Computed values

Within r2SCAN meta-GGA, epsilon-GaSe (remark: signs depend on the cell's orientation) is found to have a d22 (SHG) of -30.5 pm/V.

K2HAsO4·6H2O (space group Cc) was studied in r2SCAN meta-GGA (remark: signs depend on the cell's orientation), where its d13 (SHG) equals -0.36 pm/V, its d31 (SHG) equals -0.34 pm/V, its d32 (SHG) equals -0.28 pm/V, its d11 (SHG) equals -0.17 pm/V, its d33 (SHG) equals -0.05 pm/V and its d12 (SHG) equals 0.04 pm/V.

Within r2SCAN meta-GGA, InAlSeS2 (space group Cmc21) (remark: signs depend on the cell's orientation) is found to have a d33 (SHG) of 9.79 pm/V, a d31 (SHG) of 9.02 pm/V and a d32 (SHG) of 3.46 pm/V.

Within r2SCAN meta-GGA, AgC4N3 (space group Ima2) (remark: signs depend on the cell's orientation) is found to have a d31 (SHG) of -1.27 pm/V, a d32 (SHG) of 1.22 pm/V and a d33 (SHG) of 0.42 pm/V.

Within r2SCAN meta-GGA, MgCdSi2P4 (space group I-4) (remark: signs depend on the cell's orientation) is found to have a d14 (SHG) of 55.4 pm/V and a d31 (SHG) of 4.00 pm/V.

Pb2ZrTiO6 (space group P4mm) was studied in r2SCAN meta-GGA (remark: signs depend on the cell's orientation), where its d31 (SHG) equals -11.3 pm/V and its d33 (SHG) equals 0.43 pm/V.

Mg2SnSiAs4 (space group I-4) was studied in r2SCAN meta-GGA (remark: signs depend on the cell's orientation), where its d14 (SHG) equals -77.9 pm/V and its d31 (SHG) equals -17.7 pm/V.

Within r2SCAN meta-GGA, BiB2O4F (space group P32) (remark: signs depend on the cell's orientation) is found to have a d33 (SHG) of 3.94 pm/V, a d22 (SHG) of -2.43 pm/V, a d31 (SHG) of -1.50 pm/V and a d11 (SHG) of 0.49 pm/V.